When triclinic Be2Zn3CdS4Te2 in P1 is calculated with PET-MAD-S 1.6+D3(BJ) (machine-learned potential), the elastic Debye temperature is 321.3 K. When triclinic BeZnPb2Sb2As2 in P1 is calculated with PET-MAD-S 1.6 (machine-learned potential), the elastic Debye temperature is 213.1 K. When AgCd2GaSe4 in I-42m is calculated with DFT-PBEsol, the elastic Debye temperature is 194.4 K. When orthorhombic Ba2Ni3Ga in Pmm2 is calculated with DFT-r2SCAN, the elastic Debye temperature is 217.1 K. We ran PBE0 on monoclinic Cu2ZnSiO4 in C2/m and found that its elastic Debye temperature is 505.0 K. We ran DFT-PBEsol on rhombohedral BaCa8As6 in R-3 and found that its elastic Debye temperature is 254.6 K. When cubic RhIn2 in Fm-3m is calculated with DFT-PBEsol, the elastic Debye temperature is 230.2 K. We ran DFT-PBEsol on rhombohedral CdInPSe in R3m and found that its elastic Debye temperature is 234.5 K. When Ta2ZrMoC4 in Pmmm is calculated with DFT-PBEsol, the elastic Debye temperature is 640.1 K. When tetragonal MgTaIr2 in P4/mmm is calculated with DFT-PBEsol, the elastic Debye temperature is 314.6 K. When orthorhombic In2PSb in Pmn2_1 is calculated with PET-OMAD-S (machine-learned potential), the elastic Debye temperature is 217.2 K. We ran PET-MAD-S 1.6 (machine-learned potential) on monoclinic GaAlB2Sb4 in Cm and found that its elastic Debye temperature is 343.9 K. We ran DFT-PBEsol on trigonal MgH2CdO2Cl2 in P3m1 and found that its elastic Debye temperature is 281.6 K. When monoclinic Sr2ThLi2S5 in C2/m is calculated with DFT-PBEsol, the elastic Debye temperature is 305.1 K. When Sr3Ca3SnS8 in R-3m is calculated with DFT-PBEsol, the elastic Debye temperature is 345.1 K. When Be5Se2Te3 in I-4m2 is calculated with DFT-HSE06, the elastic Debye temperature is 381.8 K.